First-principles data

monoclinic zirconium(IV) oxide (space group P2_1/c, #14), zirconium vacancy (V_Zr), net spin moment: 1 μB for charge -3, 0 μB for charge -4
functional: HSE06 hybrid DFT
remark: one charge is never the lowest (negative U)
ε(3-/4-) − Ev: 1.76 eV
Ec − ε(3-/4-): 3.53 eV

w-aluminium nitride, platinum substituting for aluminum (Pt_Al)
functional: r²SCAN with HSE06 band edges
remark: spin-orbit coupling matters here, and is left out; less sure for a partly filled d or f shell; an unsure finite-size correction; the host's gap may be too narrow
ε(2-/3-) − Ev: 4.35 eV
Ec − ε(2-/3-): 1.24 eV

Bi_W defect in a free-standing 2H-WS2 monolayer
functional: r²SCAN+rVV10 + SOC
remark: such values missed their lab check
ε(1+/0) − Ev: -0.11 eV
donor ionization energy (1+/0): 1.82 eV
(+1/0) charge transition level relative to the vacuum level: -5.84 eV
acceptor ionization energy (0/1-): 0.79 eV
Ec − ε(0/1-): 0.92 eV
(0/-1) charge transition level relative to the vacuum level: -4.93 eV

2H-MoSe2 (space group P63/mmc), Si on Se's site
functional: r²SCAN+rVV10 with HSE06 band edges
acceptor ionization energy (0/1-): 0.58 eV
Ec − ε(0/1-): 0.81 eV

4H-SiC (space group P63mc), interstitial N, net spin 1 μB at charge +2 and 0 μB at charge +1
functional: r2SCAN meta-GGA
remark: one charge would lose its carrier to a band; this method missed its lab check
ε(2+/1+) − Ev: -0.16 eV
Ec − ε(2+/1+): 2.76 eV

Ti_Te defect in a free-standing 2H-MoTe2 monolayer
functional: HSE06 hybrid DFT
remark: the same atoms are lower as another defect; such values missed their lab check
acceptor ionization energy (0/1-): 1.33 eV
Ec − ε(0/1-): 0.24 eV
(0/-1) charge transition level relative to the vacuum level: -3.89 eV

cubic diamond (carbon), interstitial nickel atom (Ni_i)
functional: DD-RSH-CAM
remark: a lower state may be missing; less sure for a partly filled d or f shell; this method missed its lab check
ε(1+/0) − Ev: 1.21 eV
donor ionization energy (1+/0): 4.35 eV

monoclinic hafnium zirconate (HfZrO4) (space group Pc, #7), platinum substituting for hafnium (Pt_Hf), spin magnetic moments of 0 and 1 μB in charge states -2 and -3, respectively, metastable in charge state -3
functional: r2SCAN meta-GGA
remark: one charge is never the lowest (negative U); this method missed its lab check
ε(2-/3-) − Ev: 3.97 eV
Ec − ε(2-/3-): 0.50 eV

h-BN (space group P63/mmc), Mo on B's site
functional: HSE06 hybrid DFT
remark: less sure for a partly filled d or f shell; the host's gap may be too narrow
ε(2+/1+) − Ev: 0.41 eV
Ec − ε(2+/1+): 5.10 eV
ε(1+/0) − Ev: 2.92 eV
donor ionization energy (1+/0): 2.60 eV
acceptor ionization energy (0/1-): 3.85 eV
Ec − ε(0/1-): 1.66 eV

zircon (ZrSiO4), interstitial tungsten atom (W_i)
functional: HSE06 hybrid DFT
remark: a lower state may be missing; spin-orbit coupling matters here, and is left out; less sure for a partly filled d or f shell; the host's gap may be too narrow; this method missed its lab check
ε(5+/3+) − Ev: 2.71 eV
Ec − ε(5+/3+): 3.74 eV
ε(3+/2+) − Ev: 3.14 eV
Ec − ε(3+/2+): 3.30 eV
ε(2+/1+) − Ev: 4.22 eV
Ec − ε(2+/1+): 2.23 eV

sinoite (disilicon dinitride oxide), complex formed by the nitrogen vacancy and antisite oxygen on the nitrogen sublattice (V_N–O_N), ground-state structure at each charge state q
functional: HSE06 hybrid DFT
remark: its two charges lie on unlike sites or axes; not checked against measurements
ε(1-/2-) − Ev: 5.49 eV
dε(-1/-2)/dP, referenced to the VBM: 18 meV/GPa
shift per unit pressure of the (-1/-2) trap depth measured from the conduction band edge, EC − ET: 40 meV/GPa

zinc blende boron monophosphide (space group F-43m, #216), interstitial ruthenium atom (Ru_i)
functional: G0W0@r²SCAN + r²SCAN relaxation energies
remark: a lower state may be missing; less sure for a partly filled d or f shell; a charge may not be stable; an unsure finite-size correction; not converged with the cell's size; not checked against measurements
ε(2+/1+) − Ev: 0.12 eV

2H-moly disulfide, interstitial magnesium atom (Mg_i)
functional: r²SCAN+rVV10 with HSE06 band edges
remark: a lower state may be missing; a charge may not be stable
ε(2+/1+) − Ev: 1.17 eV
Ec − ε(2+/1+): 0.31 eV

alpha-quartz silicon(IV) oxide, iron substituting for silicon (Fe_Si), spin magnetic moments of 4 and 5 μB in charge states 0 and -1, respectively, metastable in charge state -1
functional: HSE06 hybrid DFT
acceptor ionization energy (0/1-): 2.33 eV
Ec − ε(0/1-): 5.49 eV

zinc blende aluminium arsenide, interstitial zinc atom (Zn_i)
functional: HSE06 hybrid DFT
remark: a lower state may be missing; this method missed its lab check
ε(2+/0) − Ev: 1.32 eV
Ec − ε(2+/0): 0.77 eV

alpha-aluminum(III) oxide, sulfur substituting for oxygen (S_O), net spin moment: 0 μB for charge +2, 1 μB for charge +1
functional: HISS
remark: one charge is never the lowest (negative U); this method missed its lab check
ε(2+/1+) − Ev: 2.48 eV
Ec − ε(2+/1+): 6.96 eV

O_i defect in amorphous In-Ga-Zn oxide, cation ratio In:Ga:Zn = 3:1:1, at a site where it rests at charge 0 as a peroxide ion, with O bonded to In at 2.16 Å, In at 2.19 Å, and O bonded to In at 2.16 Å, In at 2.19 Å, Zn at 2.48 Å
functional: HSE06 hybrid DFT
remark: a learned potential made the glass; not checked against measurements, and a related check on crystals missed; one site in one model
ε(0/2-) − Ev: 1.48 eV

cubic scandium sesquioxide (space group Ia-3, #206), hydrogen substituting for oxygen (H_O)
functional: DD-RSH-CAM
remark: the host's gap may be too wide; this method missed its lab check
ε(1+/0) − Ev: 6.10 eV
donor ionization energy (1+/0): 1.18 eV
acceptor ionization energy (0/1-): 6.41 eV
Ec − ε(0/1-): 0.87 eV

wurtzite gallium mononitride (space group P6_3mc, #186), interstitial platinum atom (Pt_i)
functional: HSE06 hybrid DFT
remark: a lower state may be missing; spin-orbit coupling matters here, and is left out; less sure for a partly filled d or f shell; a charge may not be stable; the host's gap may be too narrow; this method missed its lab check
ε(4+/2+) − Ev: 0.06 eV
Ec − ε(4+/2+): 3.15 eV

Ta on Zr's site beside an adatom of H in free-standing monolayer 1T-ZrS2
functional: r²SCAN+rVV10
remark: such values missed their lab check
ε(2+/1+) − Ev: 0.89 eV
Ec − ε(2+/1+): 0.65 eV
(+2/+1) charge transition level relative to the vacuum level: -5.91 eV
ε(1+/0) − Ev: 1.16 eV
donor ionization energy (1+/0): 0.38 eV
(+1/0) charge transition level relative to the vacuum level: -5.64 eV

F adsorbed on free-standing monolayer 1T-PtSe2
functional: r²SCAN+rVV10
remark: such values missed their lab check
ε(1+/0) − Ev: 0.32 eV
donor ionization energy (1+/0): 1.26 eV
(+1/0) charge transition level relative to the vacuum level: -5.63 eV
acceptor ionization energy (0/1-): 1.00 eV
Ec − ε(0/1-): 0.58 eV
(0/-1) charge transition level relative to the vacuum level: -4.95 eV

zinc blende gallium monophosphide (space group F-43m, #216), cobalt substituting for gallium (Co_Ga)
functional: HSE06 hybrid DFT
remark: may be too deep; less sure for a partly filled d or f shell; this method missed its lab check
acceptor ionization energy (0/1-): 0.25 eV
Ec − ε(0/1-): 2.01 eV
lab value: GaP (F-43m): defect level below the conduction band = 0.33 eV (for Co, acceptor, one of two levels); GaP (zincblende, F-43m): defect level above the valence band = 0.41 eV (for Co, acceptor)

Sn_Se defect in a free-standing 2H-WSe2 monolayer
functional: rev-vdW-DF2
remark: such values missed their lab check
ε(1-/2-) − Ev: 1.95 eV
Ec − ε(1-/2-): -0.35 eV
(-1/-2) charge transition level relative to the vacuum level: -3.37 eV

β-trisilicon tetranitride, tin substituting for silicon (Sn_Si)
functional: DD-RSH-CAM
remark: the carriers may be the host's own; a charge may not be stable
ε(2-/4-) − Ev: 6.56 eV
Ec − ε(2-/4-): 0.32 eV

rhombohedral IGZO (ZnInGaO4) (space group R3m, #160), interstitial chromium atom (Cr_i)
functional: HSE06 hybrid DFT
remark: a lower state may be missing; less sure for a partly filled d or f shell; the host's gap may be too narrow; the guest may have taken a host atom's site; this method missed its lab check
ε(4+/3+) − Ev: 0.83 eV
Ec − ε(4+/3+): 2.20 eV

monoclinic GaAl7N8 (space group Cm, #8), nickel substituting for gallium (Ni_Ga), chemically ordered alloy
functional: DD-RSH-CAM
remark: less sure for a partly filled d or f shell; this method missed its lab check
ε(1+/0) − Ev: 0.39 eV
donor ionization energy (1+/0): 5.60 eV
acceptor ionization energy (0/1-): 2.30 eV
Ec − ε(0/1-): 3.69 eV

CuAu-I ordered InGaAs2 (space group P-4m2, #115), iridium substituting for gallium (Ir_Ga), net spin moment: 0 μB for charge +2, 1 μB for charge +1
functional: HSE06 hybrid DFT
ε(2+/1+) − Ev: 0.04 eV
Ec − ε(2+/1+): 0.59 eV

substitutional S on the Ga site in freestanding GaS monolayer
functional: r²SCAN+rVV10 + SOC
remark: such values missed their lab check
ε(1+/0) − Ev: 0.27 eV
donor ionization energy (1+/0): 2.53 eV
(+1/0) charge transition level relative to the vacuum level: -6.22 eV
acceptor ionization energy (0/1-): 0.95 eV
Ec − ε(0/1-): 1.85 eV
(0/-1) charge transition level relative to the vacuum level: -5.54 eV

monoclinic tungstia (WO3) (space group P2_1/c, #14), interstitial copper atom (Cu_i)
functional: DD-RSH-CAM
remark: a lower state may be missing; less sure for a partly filled d or f shell; this method missed its lab check
ε(3+/2+) − Ev: 1.17 eV
Ec − ε(3+/2+): 2.72 eV
ε(2+/1+) − Ev: 3.49 eV
Ec − ε(2+/1+): 0.40 eV

α-tin(II) oxide (space group P4/nmm, #129), interstitial chromium atom (Cr_i)
functional: DD-RSH-CAM
remark: an unsure finite-size correction; a lower state may be missing; less sure for a partly filled d or f shell; the host's gap may be too wide; this method missed its lab check
ε(1+/0) − Ev: 0.40 eV
donor ionization energy (1+/0): 0.10 eV

diamond cubic elemental silicon (space group Fd-3m, #227), interstitial vanadium atom
functional: r²SCAN with HSE06 band edges
remark: a lower state may be missing; less sure for a partly filled d or f shell
ε(2+/1+) − Ev: 0.43 eV
Ec − ε(2+/1+): 0.71 eV
ε(1+/0) − Ev: 0.86 eV
donor ionization energy (1+/0): 0.28 eV

anatase titanium(IV) oxide, cobalt substituting for titanium (Co_Ti), ground-state structure at each charge state q
functional: HSE06 hybrid DFT
remark: not checked against measurements
ε(1-/2-) − Ev: 2.38 eV
dε(-1/-2)/dP, referenced to the VBM: 23 meV/GPa
shift per unit pressure of the (-1/-2) trap depth measured from the conduction band edge, EC − ET: -24 meV/GPa